Formula	Space group	Case	Method	Mean atomic volume [Å^3/atom]
Ir₁₀VTa	#44	+1.2% biaxial strain in the (001) plane	PET-OMat-S (machine-learned potential)	14.9
Mg3V2O8	R-3m	-	r2SCAN	11.2